Simulation summary

With LAK on r²SCAN geometries, we obtain for 3C-SiC:In (F-43m, [In] = 1.8×10²¹ cm⁻³, 3.7% of C sites) (periodic array of neutral dopants, at the undoped r2SCAN lattice, no spin-orbit coupling) (remark: not checked against measurements) an In character of the CBM of 6.7 % and a CBM spin splitting (minority − majority) of 0.043 eV.